When Cu_{Sn}[0] in ZrCu2Sn [No. 194] (32-atom simulation cell) is calculated with SOGGA, the electronic density of states near the Fermi level (within about 0.4 eV) is 0.240 states/eV per atom.